Computed values

PtNi₅Si₆ [Pmm2]
functional: r²SCAN
remark: without LO-TO splitting
highest-frequency Γ mode without LO–TO splitting: 428 1/cm

BaInAlF6 [P312]
functional: rMS-RPBEl
remark: doubtful: it relaxed to a cell whose proportions differ from the given one's by over 8%
electron band mass: 1.09 m₀

Ru₂Ir₉Co [P4/mmm]
functional: LDA
remark: doubtful
largest on-site spin moment: 0.054 Bohr magnetons

Sn₂Cd₃SeTe₄ [Cm]
functional: r²SCAN
harmonic mean of the directional hole effective masses: 0.580 m₀

Ca₂Mg₅Si₃ [P4mm]
functional: r²SCAN
crystal density: 2.101 g cm⁻³
nearest-neighbor distance averaged over all atoms: 2.740 Å
a-axis length: 4.365 Å
unit cell dimension c: 11.86 Å
mean distance between the Ca site and its first-shell neighbors: 3.423 Å

Hf3SSe3Te2 [Cm], +1.6% biaxial strain in the (100) plane
functional: r2SCAN+D3(BJ)
average volume per atom: 27.2 Å^3/atom

CoPd₅ [C2/m]
functional: MACE-MPA-0 (machine-learned potential)
lowest Γ-point phonon frequency excluding acoustic modes (imaginary reported as negative): 73.52 1/cm

NbW3Se7Te [P3m1], +3% uniaxial strain along [1-100]
functional: r²SCAN
average DOS within approximately ±0.4 eV of the Fermi level: 0.236 states/eV per atom

TaRh [Pnma]
functional: r2SCAN-L
remark: doubtful: it includes the strain energy of another functional's geometry
total-energy difference E − E_Pmma: 44.18 meV per atom

BaRu₂Ge₂ [Fddd], -1.5% biaxial strain in the (010) plane
functional: PBEsol
average volume per atom: 20.7 Å^3/atom

B₄SbAsP₂ [Pm], +1.5% shear strain between [010] and [001]
functional: M06-2X
calculated minimum direct energy gap: 3.468 eV

AuAg₄CuSn₄ [Pm], -0.5% biaxial strain in the (100) plane
functional: SevenNet-l3i5 (machine-learned potential)
energy relative to the unstrained structure: 0.132 meV per atom
mean in-plane normal stress in the tension-positive convention: -0.187 GPa